Computed values

formula	theory	Δz of Pd from the topmost clean-surface atoms (positive outward) [Å]	displacement Δr of Pd from its nominal lattice site [Å]	d$_{min}$(Pd–Si) [Å]	q$_{Bader}$(Pd) [e]	max. host atom displacement [Å]
substitutional Pd at the Ta site 3.3 Å below the Si-terminated TaSi$_{2}$(10$\bar{1}$2) surface	rev-vdW-DF2	-3.48	0.19	2.50	-0.63	0.26